| Compound | Symmetry | Case | Theory | Remark | Result | experiment |
|---|---|---|---|---|---|---|
| ZrSnS4 | P2/m | - | rVV10 | - | GH 19.29 GPa; Hill Young's modulus EH 49.24 GPa; Poisson's ratio νH in the Hill approximation 0.277 | - |
| BaCSnSr2 | P4/mmm | - | LDA | - | computed energy gap 0.00 eV | - |
| Cu2KNaSe2 | P-3m1 | - | mTASK | - | hole eff. mass (directional harmonic avg.) 0.323 m_e | - |
| ilmenite-type manganese metagermanate | R-3 | - | DD-RSH-CAM | - | computed energy gap 5.08 eV | - |
| Ag2HfZr3 | P4mm | - | r²SCAN | - | D_calc 8.766 g cm⁻³; average nearest-neighbor distance 3.012 Å; lattice parameter a 3.246 Å; unit-cell parameter c 12.01 Å; ⟨d⟩ from the Ag site to its 8 NNs 3.019 Å | - |
| Fe7Mn2 | P-31m | - | PBEsol | not the ground state; doubtful: the cells may be in different spin or electronic states, so their differences needn't come from the stated change; without LO-TO splitting | ω_max(Γ) 293 cm-1 | - |
| Cd3HgS3Te | Cm | - | PET-MAD-S 1.6 (machine-learned potential) | - | GH 14.16 GPa; Hill Young's modulus EH 38.86 GPa; max. Γ phonon freq. (computed cell) 278.2 cm-1; Poisson's ratio νH in the Hill approximation 0.372; polycrystalline longitudinal sound velocity 3.494 km/s; speed of sound (shear waves, polycrystal) 1.576 km/s | - |
| C2CdNiO6 | R-3 | - | TASK | doubtful | hole eff. mass (directional harmonic avg.) 5.829 m_e | - |
| AuFRaSe | P4/nmm | (110)-plane biaxial strain: -1% | PET-MAD-S 1.6 (machine-learned potential) | without LO-TO splitting | ω_max(Γ) 234 cm-1 | - |
| half-Heusler CoMnTe | - | uniaxial [111] strain of +3%, laterally clamped | LDA | - | magnetization M 1.33 μB/atom | - |
| MgSe4Zn3 | P-43m | - | r²SCAN | - | average lattice thermal conductivity at 300 K 13.21 W/(m·K); lattice thermal conductivity (κxx + κyy + κzz)/3 at 300 K with one isotope per element 13.96 W/(m·K) | - |
| BCl2F | Cmcm | at 1.5 GPa | rVV10 | without LO-TO splitting | ω_max(Γ) 1205 cm-1 | - |
| ZrPt2Ag | P4/mmm | - | r²SCAN | - | formation energy from the elements -0.79 eV/atom | - |
| SeZr | P63/mmc | - | PBEsol | - | electronic DOS in a window of about ±0.2 eV centered on the Fermi energy 0.375 states/eV per atom; directionally averaged bare plasma frequency 3.324 eV; intraband plasma frequency ωp (E ∥ ab) 3.279 eV; ωp ∥ c 3.412 eV; orientation-averaged ρλ product 23.76 10⁻¹⁶ Ω m²; bulk resistivity × MFP, basal plane 24.55 10⁻¹⁶ Ω m² | - |
| Ba2SrMn2O8 | R-3m | +1.5% biaxial strain in the (0001) plane | HSE06 | - | lattice parameter a 5.771 Å; unit-cell parameter c 20.84 Å; D_calc 4.973 g cm⁻³; average nearest-neighbor distance 1.876 Å; smallest first-neighbour distance of barium 2.503 Å; maximum distance from Ba to its first-shell neighbors 2.957 Å | - |
| AgMn2TlTe4 | I-42m | - | HSE06 | without LO-TO splitting | ω_max(Γ) 184 cm-1 | - |
| AlBa6GaO10 | I-42m | - | vdW-DF3-opt2 | - | electronic DOS in a window of about ±0.4 eV centered on the Fermi energy 0.937 states/eV per atom | - |
| CdPbSSe | P3m1 | - | HSE06 | - | electron effective mass 0.74 m_e | - |
| BiGaO4 | Cmmm | [100], [001] shear strain component = +4.5% | MACE-MPA-0 (machine-learned potential) | - | lowest ω_opt(Γ) (< 0 if imaginary) 111.5 cm-1 | - |
| calcium bismuthide | P-3m1 | - | PBEsol | - | mean atomic volume 33.8 Å³ per atom | - |
| AlNbO4 | P2/c | - | HISS | - | Debye characteristic temperature from elastic data 707.0 K | - |
| Ag2SSiSrTe3 | Cm | - | r²SCAN | - | computed energy gap 1.19 eV | - |
| titanium dioxide(B) | C2/m | under uniaxial strain of -0.5% in the [010] direction | r²SCAN | - | lowest ω_opt(Γ) (< 0 if imaginary) 130.6 cm-1; one-third of the trace of the high-frequency dielectric tensor 5.526; polarization-averaged long-wavelength refractive index 2.351 | unstrained TiO2 (phase not stated): refractive index = 2.58; unstrained TiO2 (rutile, P42/mnm): electronic permittivity = 7.3 (square of refractive index) |
| AgF8La2 | C2/m | - | HSE06 | - | computed energy gap 0.00 eV | - |